DFT results

HSE06-D3(BJ)//r2SCAN+rVV10 run on methylated a-SiO₂ representing SiOCH, with surface densities of 2.8 nm⁻² for Si-CH₃ and 1.4 nm⁻² for OH, inhibitor layer of CF3COOH (bound by CF3COOH + OH* → C2O2F3* + H2O), 1.45 nm² cell (remark: r2SCAN+rVV10 missed its lab check on layers' densities and losses; another form might fill its gaps; one patch of a glass that a learned potential made; the slab may have a lower form; this layer may not form) finished: saturation coverage (until sites run out or further molecules gain over 0.5 eV less than the first) = 0.7 molecules per nm²
r2SCAN with semicore states run on amorphous InGaZnO4 (cooled at 270 K/ps), Ga atom (bonded to 4 O at 1.82 to 1.90 Å), defect-free, quenched sample 8 (remark: such values missed their lab check; a learned potential made the glass) finished: quadrupole coupling C_Q of ⁷¹Ga = -19.5 MHz
transition-state theory on r2SCAN+rVV10 run on clean Ru(0001) surface, reaction Ru(EtCp)2 → C14H17Ru* + H* (by C-H scission; Ru(EtCp)2 = bis(ethylcyclopentadienyl)ruthenium), 1.01 nm² cell, gas at 10 Pa (remark: this method missed its lab check on sticking probabilities; a higher saddle may lie on the way; crowded by its periodic images) finished: log10 of the reverse rate constant in s⁻¹ (250 °C) = 7.6, log10 of the reaction probability per collision (250 °C) = 0.0